Task: estimate the r²SCAN+rVV10 result for K2Br (P63/mmc) (orbitals: Br K).
Answer: ratio of Br s PDOS to total DOS at E_F (freestanding layer) 2 %, Br p contribution to the monolayer DOS at the Fermi level 5 % and ratio of K s PDOS to total DOS at E_F (freestanding layer) 80 %